Crystal; Case; Functional; Remark; Result
GaN; Sc_Ga-V_Ga, charge 0, spin 3/2, about Cs symmetry, nucleus: Ga with 4 N at 1.93 to 1.95 Å, 1.93 Å from the atom with the most spin, mean of 2 alike; DD-PBE0 on HSE06 geometries; -; "⁶⁹Ga nuclear quadrupole coupling eQV_zz/h 10.6 MHz; atomic spin population (Voronoi partitioning) -0.005 electrons"
monoclinic Ga2O3; Zn_Ga-Zr_Ga, charge +1, spin 1/2, on the Ga site with 4 O at a mean 1.84 Å and the Ga site with 6 O at a mean 2.00 Å, about C1 symmetry, nucleus: Ga with 6 O at 1.92 to 2.06 Å, 2.02 Å from the atom with the most spin; DD-PBE0 on HSE06 geometries; the sign means little, as η is near 1; ⁶⁹Ga nuclear quadrupole coupling eQV_zz/h -10.5 MHz